When the (310) surface of Ca6Ga7O16 [I-43d] is calculated with r2SCAN, the surface energy is 0.88 J/m². When the (100) surface plane of Zn₂GaO₂N [Cmc2₁] is calculated with r²SCAN+rVV10, the semilocal electron affinity is 4.34 eV and the semilocal ionisation energy is 5.87 eV. When the (011̄2) surface plane of yttrium scandium oxide (YScO₂) [R3̄m] is calculated with RPBE, the adsorption energy of O by RPBE is -3.13 eV, the adsorption energy of Cl by RPBE is -2.82 eV and the adsorption energy of O less that of Cl by RPBE is -0.31 eV. When the (311̄) surface plane of Ge₄SiSe₆ [Cc] is calculated with r²SCAN+rVV10 (remark: perhaps lowered by a distortion), the surface energy is 0.32 J/m².